Simulation summary

Compound, Case, Theory, Remark, Result
amorphous gallium zinc oxide with an atomic Ga:Zn ratio of 1:5, "Zn atom (bonded to 4 O; 2.64 Å from the defect) at interstitial H (charge +1; as a hydroxyl; nearest metals Zn at 2.6 Å, Zn at 2.6 Å, Zn at 2.7 Å, Zn at 3.1 Å and Ga at 3.4 Å)", r2SCAN, such values missed their lab check; a learned potential made the glass; includes a lasting rearrangement of the glass, ⁶⁷Zn NQCC (C_Q) 29.0 MHz; η (EFG) 0.73
amorphous indium zinc oxide with an atomic In:Zn ratio of 1:1, "Zn atom (neighbours O at 1.82, 1.90 and 1.93 Å; nearest metal In at 3.02 Å; 2.03 Å from the defect) at an O vacancy (charge +2; the missing O was bonded to 1 In and 2 Zn; nearest metals Zn at 2.0 Å, In at 2.1 Å, Zn at 2.4 Å, Zn at 3.4 Å and Zn at 3.4 Å)", LAK on r²SCAN geometries, such values missed their lab check; a learned potential made the glass; includes a lasting rearrangement of the glass, ⁶⁷Zn NQCC (C_Q) 55.9 MHz; η (EFG) 0.47
amorphous Ga-Zn oxide (Ga:Zn = 1:2), "Zn atom (bonded to 4 O; 3.98 Å from the defect) at an O vacancy (charge +2; the missing O was bonded to 1 Ga and 2 Zn; nearest metals Zn at 1.8 Å, Ga at 1.9 Å, Zn at 2.2 Å, Ga at 3.1 Å and Zn at 3.4 Å)", r2SCAN, such values missed their lab check; a learned potential made the glass; includes a lasting rearrangement of the glass, ⁶⁷Zn NQCC (C_Q) -13.4 MHz; η (EFG) 0.50
"In-Ga-Zn oxide (amorphous, 2:1:3 metal atomic ratio)", "Zn atom (bonded to 4 O; 3.15 Å from the defect) at an O vacancy holding one H (charge +1; as H on metal; the missing O was bonded to 3 In and 1 Zn; nearest metals In at 2.0 Å, In at 2.1 Å, Zn at 2.5 Å, In at 2.6 Å and Zn at 3.2 Å)", LAK on r²SCAN geometries, such values missed their lab check; a learned potential made the glass, ⁶⁷Zn NQCC (C_Q) -13.1 MHz
"In-Ga-Zn oxide (amorphous, 1:3:6 metal atomic ratio)", "Zn atom (bonded to 4 O; 3.90 Å from the defect) at an O vacancy with one H 2.9 Å away (charge -1; as H on metal; the missing O was bonded to 1 Ga and 3 Zn; the metals nearest to the vacant site are Zn at 1.7 Å, Ga at 1.7 Å, Zn at 1.7 Å, Zn at 2.6 Å and Zn at 2.9 Å)", r2SCAN, "such values missed their lab check; a learned potential made the glass; metals trap two of the electrons, and in HSE06 such forms are almost never as stable as charge +1; the sign means little, as η is near 1", ⁶⁷Zn NQCC (C_Q) 17.9 MHz; η (EFG) 0.91
"In-Ga-Zn oxide (amorphous, 1:1:4 metal atomic ratio)", "Zn atom (bonded to 4 O; 3.39 Å from the defect) at an O vacancy (charge +2; the missing O was bonded to 1 Ga and 2 Zn; nearest metals Zn at 2.1 Å, Zn at 2.3 Å, Ga at 2.9 Å, Zn at 3.1 Å and Zn at 3.2 Å)", HSE06 on r²SCAN geometries, such values missed their lab check; a learned potential made the glass, ⁶⁷Zn NQCC (C_Q) 21.0 MHz
amorphous indium zinc oxide with an atomic In:Zn ratio of 1:2, "Zn atom (bonded to 4 O; to 5 O without the defect; 3.71 Å from the defect) at an O vacancy holding one H (charge +1; as H on metal; the missing O was bonded to 2 In and 2 Zn; nearest metals Zn at 1.9 Å, In at 2.0 Å, Zn at 2.3 Å, In at 2.4 Å and Zn at 3.3 Å)", HSE06 on r²SCAN geometries, such values missed their lab check; a learned potential made the glass, ⁶⁷Zn NQCC (C_Q) 14.5 MHz
amorphous Ga-Zn oxide (Ga:Zn = 1:1), "Zn atom (bonded to 4 O; 2.70 Å from the defect) at interstitial H (charge -1; as a hydroxyl; nearest metals Ga at 2.5 Å, Zn at 2.6 Å, Zn at 2.7 Å, Ga at 2.7 Å and Ga at 3.6 Å)", LAK on r²SCAN geometries, such values missed their lab check; a learned potential made the glass; metals trap two of the electrons; includes a lasting rearrangement of the glass, ⁶⁷Zn NQCC (C_Q) -18.3 MHz